DFT results

Task: estimate the DFT (r2SCAN) result for Ba2Mg2SiGe (space group Pmc21) (remark: doubtful: the gap is so narrow that the bands may be inverted).
Answer: harmonic mean of the directional hole effective masses 0.223 m0

Q: What does hybrid DFT (HSE06) give for CsRbBr$_{2}$F$_{2}$ (space group I4mm, #107) (remark: doubtful)?
A: The harmonic mean of the directional hole effective masses is 2.606 m0.